monoclinic rubidium copper chloride RbCuCl4 in #15 was studied in r²SCAN+rVV10, where its ΔHf equals -1.2 eV per atom.
Within DFT-r2SCAN, cubic titanium indium hydride Ti6In2H in #225 is found to have an ωp of 2.28 eV, a Fermi velocity vF (rms) of 2.14 ×10⁵ m/s and a ρ·λ of 21.8 ×10⁻¹⁶ Ω m².